DFT results

Q: What does DFT-PBEsol give for the (100) surface of ZnTa2O6 (space group Imm2) (8.4 Å film)?
A: The E<sub>vac</sub> − E<sub>CBM</sub> is 3.70 eV.

Q: What does PBEsol+D3 give for a neutral Se-on-S antisite (site 2 of 5) in Cd2Zn6S5Se3 (space group P3m1) (48-atom cell, from the pure elements) (remark: doubtful: it includes the strain energy of another functional's geometry)?
A: The E<sub>f</sub> is 0.40 eV.

Q: What does r2SCAN+D4 give for the (010) surface of Ba2SiO2S2 (space group P21/m) (15.1 Å film) (remark: doubtful: the cell isn't fully relaxed)?
A: The E<sub>vac</sub> − E<sub>VBM</sub> is 5.66 eV.

Q: What does DFT-PBEsol give for a gadolinium substitutional on lanthanum (site 3 of 3) in La<sub>4</sub>Cu<sub>4</sub>O<sub>4</sub>SSe<sub>3</sub> (space group P4mm, #99) (1 of 8 replaced)?
A: The M<sub>tot</sub> per cell is 7 μB and the largest local spin magnetic moment μ<sub>spin</sub> is 6.829 μB.